Calculated properties

| Formula | Space group | Case | Theory | Result |
|---|---|---|---|---|
| tetragonal MgCd₄Te₅ | I-4m2 | - | GGA-PBEsol | elastic constant C13 34.83 GPa; elastic constant C33 50.28 GPa; elastic constant C44 18.67 GPa; Hill-averaged Poisson ratio 0.350; longitudinal sound velocity v_l (polycrystalline) 3.281 km/s; speed of sound (shear waves, polycrystal) 1.576 km/s |
| In2BNP2 | Cm | -2.25% uniaxial strain along [001], other dimensions held | MACE-MPA-0 (machine-learned potential) | lowest optical-branch frequency at the BZ center (negative for an imaginary mode) 67.08 cm-1 |
| tetragonal Cd₃ZnO₄ | I4/mmm | - | r²SCAN | volume 12.3 Å³/atom |
| orthorhombic Sr₂YScNi₄Zn₂ | C222 | - | r²SCAN | mass per unit volume 5.658 g/cm3; mean nearest-neighbour distance 2.636 Å; unit-cell parameter a 5.938 Å; lattice parameter b 11.24 Å; c-axis length 5.932 Å; mean bond length between the Ni site and its 5 nearest neighbours 2.598 Å |
| Zr2N2S | I4/mmm | - | WC | computed lowest direct bandgap 0.981 eV |
| trigonal Zn₂STe | P3m1 | -1.2% biaxial strain in the (11-20) plane | PET-OMat-S (machine-learned potential) | volume 24.4 Å³/atom |
| Si4GeSn3 | Cmm2 | +4.5% biaxial strain in the (001) plane | r²SCAN | volume 26.8 Å³/atom |
| tetragonal LaYO₂H₂ | P-4m2 | 2 + 2 superlattice | r²SCAN | mass per unit volume 5.295 g/cm3; mean nearest-neighbour distance 2.355 Å; unit-cell parameter a 3.858 Å; c-axis length 11.03 Å; mean La–neighbor distance (8 nearest neighbors) 2.420 Å; mean Y–neighbor distance (8 nearest neighbors) 2.325 Å |
| tetragonal Al₂PAs | P-4m2 | -3% biaxial strain in the (110) plane, other dimensions held | GFN1-xTB (tight binding) | elastic strain energy 19.92 meV atom⁻¹; mean in-plane normal stress in the tension-positive convention -5.332 GPa |
| cubic Ni₃PdSi₈ | Pm-3m | - | OFR2 | volume 13.8 Å³/atom |
| SnGeSi2O8 | Cmm2 | - | PET-MAD-S 1.6 (machine-learned potential) | bulk modulus B_0 252 GPa |
| CaRhGeSi2 | I4mm | on the lattice of SrRhGeSi2 | HSEsol | density of electronic states g(E) within roughly 0.2 eV on either side of the Fermi level 0.298 states/eV per atom |